crystal & functional & remark & formation energy of the neutral defect under Mo-rich conditions, with μ_Nb referenced to bcc Nb [eV] & formation energy of the neutral defect under S-rich conditions, with μ_Nb referenced to bcc Nb [eV] \\
\hline
substitutional Nb at the Mo site in a freestanding 2H-MoS2 monolayer under a tensile biaxial strain of 4% & r2SCAN+rVV10 & a lower bound, as the guest's own compounds aren't counted; not checked against measurements & -1.05 & -3.68 \\